Simulation summary

| compound | symmetry | system | functional | remark | distance from the P atom to its nearest neighbour, Cu (charge +2) [Å] |
|---|---|---|---|---|---|
| Cu2O | Pn-3m | interstitial P | DD-RSH-CAM | this charge state isn't settled | 2.30 |